## zinc-blende GaAs (space group F-43m), Ga on As's site next to a vacancy of As, charge -1
r2SCAN results
q$_{Bader}$(Ga) for one atom 1.6 Å from the defect center: 0.35 e
q$_{Bader}$(Ga) for one atom 2.0 Å from the defect center: -0.05 e
q$_{Bader}$(Ga) for one atom 3.0 Å from the defect center: 0.46 e
average partial charge from Bader analysis of 2 gallium atoms 3.1 Å away from the defect center: 0.45 e
q$_{Bader}$(As) for one atom 3.3 Å from the defect center: -0.65 e
q$_{Bader}$(Ga) for one atom 3.5 Å from the defect center: 0.61 e